Simulation summary

Crystal & Symmetry & Case & Theory & Mean screening shift of the C 1s core level [eV] \\
\hline
Ti$_{3}$NbC$_{2}$ & #166 & element: C & DFT (r2SCAN) & -1.22 \\